Simulation summary

At the r²SCAN level, tetragonal Ni2Sc2Sn in P4/mbm shows an average Bader volume per Sc atom of 10.9 Å³, an average Bader volume per Ni atom of 18.3 Å³ and an average Bader volume per Sn atom of 25.7 Å³.
At the r²SCAN level, TiSbTe in Immm shows a N(EF) including spin-orbit coupling of 0.11 per eV per atom.
At the r2SCAN+rVV10 level, La4AsPTe2 in P2/m shows an imaginary part of the dielectric constant due to interband transitions at 3 eV of 5.6 and an imaginary part of the dielectric constant due to interband transitions at 5 eV of 8.7.
At the r2SCAN+rVV10 level, monoclinic BrHORb2 in P21/m shows an elastic stiffness constant C46 of -4.6 GPa.
At the HSE level, zinc-blende boron phosphide in F-43m shows a computed bandgap of 1.96 eV. In experiments on it, the band gap is 2.0 eV (298 K).
According to r2SCAN+U, ZnMnF4 in Cc has a ΔE to next VB (same spin) of 0.38 eV.
According to r2SCAN+rVV10, monoclinic Ag2AlCl6 in C2/c has an average partial charge on silver by Bader partitioning of 0.76 e, an average partial charge on aluminum by Bader partitioning of 2.46 e and an average partial charge on chlorine by Bader partitioning of -0.66 e.
According to r2SCAN+U+rVV10, Cl6Cs2MoNa double perovskite has a nearest-neighbour Mo–Cl distance of 2.47 Å, a nearest-neighbour Na–Cl distance of 2.72 Å and a nearest-neighbour Cs–Cl distance of 3.67 Å.